DFT results

crystal  symmetry  system  method  result
Mg2TeSe  P-6m2  -  r2SCAN+rVV10  shear modulus of elasticity 29 GPa; Young's modulus 74 GPa
InRhO4  P21/c  -  r2SCAN  calculated electronic band gap 0.00 eV
Cu4Al  I4/m  element: Al  r2SCAN  surface energy for the energetically favored orientation and termination 1.49 J/m²; work function Φ for the most stable facet and termination 4.73 eV
Zr2PTe2  No. 166  -  r2SCAN+rVV10  density 6.19 g/cm³; cohesive energy per atom 5.39 eV/atom; DOS(E_F) 0.336 per eV per atom
ordered Sn0.025Ge0.625Si0.35  No. 81  -  r2SCAN  energy relative to competing phases 19 meV/atom
Mg3Ge3V2O12  No. 15  -  r2SCAN+U  density 4.48 g/cm³; energy relative to competing phases 62 meV/atom
MoVZn2RbO8  No. 146  -  HSE06  calculated direct gap E_g^dir 4.80 eV
Ca3WO6  R-3  neutral O vacancy  r2SCAN  vacancy-induced change in total magnetic moment 0.00 μ_B